Simulation summary

a-Y0.66Zr0.18Si0.09Hf0.07O1.67 was studied in r2SCAN+rVV10 (remark: a learned potential made the glass), where its dens. equals 5.300 g/cc, its Young's modulus equals 116 GPa, its mean cation coordination number equals 6.19, its average bond length d_avg equals 2.217 Å and its energy of formation ΔEf equals -3.73 eV atom⁻¹.
Within r2SCAN+rVV10, a-Al0.88Y0.12Ox (remark: a learned potential made the glass) is found to have a dens. of 3.406 g/cc, a Young's modulus of 142 GPa, a mean cation coordination number of 4.79, an average bond length d_avg of 1.893 Å and an energy of formation ΔEf of -3.31 eV atom⁻¹.